Calculated properties

AgLu₂F₇ (space group C2/m)
functional: a learned potential, which relaxed it where DFT didn't
MLFF-relaxed volume: 12.04 A^3/atom
formation energy from geometry optimization with a machine learning interatomic potential alone: -3.695 eV per atom
distance to the convex hull for the structure optimised solely with a machine-learnt potential: 65 meV/atom

KPt₄SbTe₃ (space group C2/m)
functional: r2SCAN
ρ_calc: 8.45 g/cm^3
energy above the convex hull of competing phases: 85 meV/atom
atomisation energy per atom: 4.14 eV per atom
DOS at EF: 0.43 per eV per atom